CO₂ adsorbed on the bare (110) facet of W, coverage 0.88 per nm², reacted: split into CO (on W) and O (on W), 1 C-O bond opened | rev-vdW-DF2 (remark: the same calculation in r2SCAN+rVV10 missed its lab check; other products may be lower) | adsorption energy with surface reaction, referenced to the gas-phase molecule (exothermic negative) -3.23 eV
hexafluoroacetylacetone (enol) adsorbed on bare anatase TiO2(101), coverage 0.86 per nm², reacted: split into C5HO2F6 (on Ti) and H (on O), 1 O-H bond opened | r²SCAN+rVV10 (remark: not checked against measurements; other products may be lower) | adsorption energy with surface reaction, referenced to the gas-phase molecule (exothermic negative) -1.56 eV
AlMe3 adsorbed on bare tetragonal SrTiO3(001), TiO2-ended, coverage 0.83 per nm², reacted: split into AlCH3 (on O and Sr) and 2 × CH3 (on Ti), 2 Al-C bonds opened | RPBE-D3//r²SCAN+rVV10 (remark: not checked against measurements; the real surface's reconstruction is left out; counts from the monomer, though the vapour can be largely dimers; other products may be lower) | adsorption energy with surface reaction, referenced to the gas-phase molecule (exothermic negative) -3.05 eV
AlCl₃ adsorbed on Mo(110)-(2×1)-O with 0.5 ML O in threefold hollows, coverage 0.89 per nm², reacted: split into AlCl2 (on O) and Cl (on Mo), 1 Al-Cl bond opened | r²SCAN+rVV10 (remark: not checked against measurements; counts from the monomer, though the vapour can be largely dimers; other products may be lower) | adsorption energy with surface reaction, referenced to the gas-phase molecule (exothermic negative) -2.97 eV
acetic acid adsorbed on hydroxylated monoclinic HfO2(001), with 7.6 bridging OH per nm², coverage 0.95 per nm², reacted: split into C2H3O2 (on Hf) and H (on O), 1 O-H bond opened | RPBE-D3//r²SCAN+rVV10 (remark: not checked against measurements; other products may be lower) | adsorption energy with surface reaction, referenced to the gas-phase molecule (exothermic negative) -1.22 eV
SiH2(NEt2)2 adsorbed on TiN(111), with a full layer of O in the places of the next N, coverage 0.68 per nm², reacted: its Si on 1 O, rearranged, and in the adsorbate 1 Si-H bond opened and 1 N-H bond formed | rev-vdW-DF2 (remark: not checked against measurements; an idealized termination; other products may be lower) | adsorption energy with surface reaction, referenced to the gas-phase molecule (exothermic negative) -2.42 eV
HBr adsorbed at the bare (100) facet of MgO, coverage 0.71 per nm², reacted: split into Br (on Mg) and H (on O), 1 Br-H bond opened | RPBE-D3//r²SCAN+rVV10 (remark: not checked against measurements; other products may be lower) | adsorption energy with surface reaction, referenced to the gas-phase molecule (exothermic negative) -1.46 eV
CO on the rutile SnO₂(110) facet, hydroxylated with 4.7 terminal and 4.7 bridging OH per nm², coverage 0.78 per nm², reacted: CO2 (with O from the surface, unbound) | RPBE-D3//r²SCAN+rVV10 (remark: not checked against measurements; electrons probably enter the slab's conduction band, so it's sensitive to the cell and method; depends on the slab's thickness; other products may be lower) | adsorption energy with surface reaction, referenced to the gas-phase molecule (exothermic negative) -0.43 eV
AlMe2Cl adsorbed on bare β-Ga2O3(010), coverage 0.73 per nm², reacted: split into AlCH3Cl (on Ga and O) and CH3 (on Ga), 1 Al-C bond opened | RPBE-D3//r²SCAN+rVV10 (remark: not checked against measurements; counts from the monomer, though the vapour can be largely dimers; the surface is metastable, as it has a lower form; other products may be lower) | adsorption energy with surface reaction, referenced to the gas-phase molecule (exothermic negative) -4.40 eV
HCl on C-type (bixbyite) In₂O₃(111) after fluorination to 3.4 bridging F per square nanometre, coverage 0.56 per nm², reacted: split into Cl (on In) and H (on O), 1 Cl-H bond opened | r²SCAN+rVV10 (remark: not checked against measurements; other products may be lower) | adsorption energy with surface reaction, referenced to the gas-phase molecule (exothermic negative) -1.78 eV
AlEt3 adsorbed on bare Ni(111), coverage 1.20 per nm², reacted: split into AlC4H10 (on Ni) and C2H5 (on Ni), 1 Al-C bond opened | r²SCAN+rVV10 (remark: this method missed its lab check; counts from the monomer, though the vapour can be largely dimers; other products may be lower) | adsorption energy with surface reaction, referenced to the gas-phase molecule (exothermic negative) -2.40 eV
SiMe3Cl adsorbed on bare α-MoO3(010), coverage 0.77 per nm², reacted: split into SiC2H6Cl (on O) and CH3O (with O from the surface, unbound), 1 Si-C bond opened | rev-vdW-DF2//r²SCAN+rVV10 (remark: not checked against measurements; other products may be lower) | adsorption energy with surface reaction, referenced to the gas-phase molecule (exothermic negative) -0.31 eV
HI adsorbed on the bare (0001) facet of Co, coverage 1.19 per nm², reacted: split into I (on Co) and H (on Co), 1 I-H bond opened | RPBE (remark: the same calculation in r2SCAN+rVV10 missed its lab check; other products may be lower) | adsorption energy with surface reaction, referenced to the gas-phase molecule (exothermic negative) -1.97 eV
atomic H adsorbed on Si(111), with one H on each top Si atom, coverage 0.87 per nm², reacted: H2 (with H from the surface, unbound) | rev-vdW-DF2//r²SCAN+rVV10 (remark: not checked against measurements; other products may be lower) | adsorption energy with surface reaction, referenced to the gas-phase molecule (exothermic negative) -1.32 eV
Br₂ adsorbed on the hydrogen-terminated Si₀.₅Ge₀.₅(100) surface with a (2×1) dimer reconstruction and a single H on each dimer atom, coverage 0.82 per nm², reacted: split into Br (on Ge) and Br (on Si), 1 Br-Br bond opened | ωB97M-V//r²SCAN+rVV10 (remark: not checked against measurements; one random arrangement of the alloy; other products may be lower) | adsorption energy with surface reaction, referenced to the gas-phase molecule (exothermic negative) -2.79 eV
MeCHO adsorbed on β-Si3N4(0001) with 6.0 NH2 and 6.0 NH per nm², coverage 0.67 per nm², reacted: C2H6NO (with NH2 from the surface, on Si) | ωB97M-V//r²SCAN+rVV10 (remark: not checked against measurements; other products may be lower) | adsorption energy with surface reaction, referenced to the gas-phase molecule (exothermic negative) -1.19 eV
SiH₄ on θ-TaN(0001), clean Ta-terminated slab, coverage 1.12 per nm², reacted: split into SiH3 (on Ta) and H (on Ta), 1 Si-H bond opened | vdW-DF2 (remark: the same calculation in r2SCAN+rVV10 missed its lab check; the surface is metastable, as it has a lower form; other products may be lower) | adsorption energy with surface reaction, referenced to the gas-phase molecule (exothermic negative) -2.79 eV
Br₂ on the bare (001) surface of TiSi₂ in the C54 structure, coverage 0.64 per nm², reacted: split into 2 × Br (on Ti), 1 Br-Br bond opened | RPBE (remark: not checked against measurements; the thin slab distorts; the surface is metastable, as it has a lower form) | adsorption energy with surface reaction, referenced to the gas-phase molecule (exothermic negative) -4.37 eV
atomic F adsorbed on GaN(0001), with NH2 on three in four of the top Ga atoms and NH3 on the rest, coverage 0.95 per nm², reacted: HF (with H from the surface, unbound) | r²SCAN+rVV10 (remark: not checked against measurements; the slab has an unscreened polarization field; other products may be lower) | adsorption energy with surface reaction, referenced to the gas-phase molecule (exothermic negative) -2.15 eV
Al(NMe2)3 adsorbed on α-cristobalite SiO2(101) with 4.9 single silanols per nm², coverage 0.61 per nm², reacted: AlC6H19N3 (with H from the surface, on O) | ωB97M-V//r²SCAN+rVV10 (remark: the same calculation in r2SCAN+rVV10 missed its lab check; counts from the monomer, though the vapour can be largely dimers; other products may be lower) | adsorption energy with surface reaction, referenced to the gas-phase molecule (exothermic negative) -3.16 eV
F₂ adsorbed at the bare (110) facet of NiAl, coverage 1.08 per nm², reacted: split into 2 × F (on Al), 1 F-F bond opened | vdW-DF2 (remark: the same calculation in r2SCAN+rVV10 missed its lab check) | adsorption energy with surface reaction, referenced to the gas-phase molecule (exothermic negative) -7.70 eV
SiCl₄ adsorbed at the bare (110) facet of InP, coverage 0.68 per nm², reacted: split into SiCl3 (on P) and Cl (on In), 1 Si-Cl bond opened | HSE06-D3//r²SCAN+rVV10 (remark: the same calculation in r2SCAN+rVV10 missed its lab check; other products may be lower) | adsorption energy with surface reaction, referenced to the gas-phase molecule (exothermic negative) -1.80 eV
XeF2 adsorbed on bare α-Al2O3(0001), coverage 0.73 per nm², reacted: split into Xe (on Al) and 2 × F (on Al), 2 Xe-F bonds opened | r²SCAN+rVV10 (remark: not checked against measurements; other products may be lower) | adsorption energy with surface reaction, referenced to the gas-phase molecule (exothermic negative) -4.07 eV
hydroxylated wurtzite ZnO(101̄0) with 3.0 terminal OH, 3.0 bridging OH and 3.0 H₂O per nm², with MoCl₅ adsorbed, coverage 0.75 per nm², reacted: split into MoOCl4 (with O from the surface, unbound) and Cl (on Zn), 1 Mo-Cl bond opened | HSE06-D3//r²SCAN+rVV10 (remark: not checked against measurements; other products may be lower) | adsorption energy with surface reaction, referenced to the gas-phase molecule (exothermic negative) -3.53 eV